r²SCANh predicts that rhombohedral barium titanate has a theoretical smallest direct gap of 3.861 eV. In the lab, BaTiO3 (P4mm) shows a smallest direct gap of 3.05 eV (298 K, optical absorption).